Calculated properties

Pt₂SmB₂C (space group #139) by r²SCAN (remark: 4f moments left out) => total magnetic moment per atom 0.0 μB/atom